The reaction N(surface) + 3/2 F2(g) → 3 F(surface) + 1/2 N2(g) on ZrN(100) from a bare start, with 4.8 N per nm² substituted, each by 3 F (A = 0.84 nm² per surface cell) was studied in rev-vdW-DF2//r2SCAN+rVV10 (remark: not checked against measurements; a rebuilt layer, which a real surface needn't reach), where its ΔE_r averaged over coverage from 0 to this value equals -11.05 eV. Within RPBE//r2SCAN+rVV10, the reaction S(g) → S(surface) on S-adsorbed Cu(100) (θ = 7.9 S/nm², initially adsorbate-free surface) (A = 1.01 nm² per surface cell) (remark: r2SCAN+rVV10 missed its lab check) is found to have a ΔE_r averaged over coverage from 0 to this value of -3.76 eV. The reaction HF(g) → HF(surface, split or whole) on diamond(111), with one H on each top C atom, after adsorbing 2.3 HF per nm² (A = 0.88 nm² per surface cell) was studied in r2SCAN+rVV10 (remark: this method missed its lab check on metals; a rebuilt layer, which a real surface needn't reach), where its ΔE_r averaged over coverage from 0 to this value equals 1.11 eV and its avg. reaction energy, initial coverage 1.1 nm⁻², final coverage as stated equals -0.42 eV. The reaction Br(g) → Br(surface) on GaAs(110) + 4.4 Br/nm² (adsorbed on the bare surface) (A = 1.35 nm² per surface cell) was studied in r2SCAN+rVV10 (remark: this method missed its lab check on metals; a rebuilt layer, which a real surface needn't reach), where its ΔE_r averaged over coverage from 0 to this value equals -2.85 eV. The reaction H(surface) + 1/2 Br2(g) → Br(surface) + 1/2 H2(g) on partially Br-substituted Ge(100)-(2×1):H (one H per dimer atom, 3.1 H nm⁻² exchanged for Br) (A = 1.28 nm² per surface cell) was studied in rev-vdW-DF2//r2SCAN+rVV10 (remark: r2SCAN+rVV10 missed its lab check on metals), where its ΔE_r averaged over coverage from 0 to this value equals -1.33 eV. The reaction 1/2 Cl2(g) → Cl(surface) on Cl-adsorbed Ru(101̄0) (θ = 2.2 Cl/nm², initially adsorbate-free surface) (A = 0.92 nm² per surface cell) was studied in rev-vdW-DF2//r2SCAN+rVV10 (remark: r2SCAN+rVV10 missed its lab check; its electronic state is in doubt; r2SCAN+rVV10's magnetism here may be an artefact), where its ΔE_r averaged over coverage from 0 to this value equals -2.63 eV and its avg. reaction energy, initial coverage 1.1 nm⁻², final coverage as stated equals -2.64 eV. Within HSE06//r2SCAN+rVV10, the reaction O(surface) + H2S(g) → S(surface) + H2O(g) on rearranged form of bare monoclinic ZrO2(001), after replacing 0.9 O per nm² by S (A = 1.07 nm² per surface cell) (remark: not checked against measurements) is found to have a ΔE_r averaged over coverage from 0 to this value of -0.25 eV. The reaction H2O(g) → O(surface) + H2(g) on 4H-SiC(0001̄) with one H on each top C atom, after adsorbing 12.2 O per nm² (A = 0.98 nm² per surface cell) was studied in HSE06//r2SCAN+rVV10 (remark: r2SCAN+rVV10 missed its lab check on metals; a rebuilt layer, which a real surface needn't reach; on the hexagonally stacked one of this polytype's two terraces), where its ΔE_r averaged over coverage from 0 to this value equals -0.41 eV. The reaction O(surface) + Cl2(g) → 2 Cl(surface) + 1/2 O2(g) on tetragonal SrTiO₃(001) with TiO₂ termination, initially bare, after exchange of 5.0 O/nm², each for 2 Cl (A = 1.21 nm² per surface cell) was studied in HSE06//r2SCAN+rVV10 (remark: not checked against measurements; a rebuilt layer, which a real surface needn't reach), where its ΔE_r averaged over coverage from 0 to this value equals -0.76 eV.